{"formula": "thermal ALD of Ir on Ir(211) from Ir(C2H4)2(acac), then H2", "case": "doses: 10 Pa for 2 s then 100 Pa for 10 s, with 5 s purges, acac: acetylacetonate", "xc": "a mean-field microkinetic model on RPBE//rev-vdW-DF2 (worse than guessing on published processes)", "remark": "this model missed its lab check; every site acts as a step edge in the model; the model has no sink for the precursor's carbon, so any that stays limits growth; self-limited growth", "net Ir growth per cycle (300 °C) [atoms/nm²]": 0.27, "net Ir growth per cycle (400 °C) [atoms/nm²]": 0.47}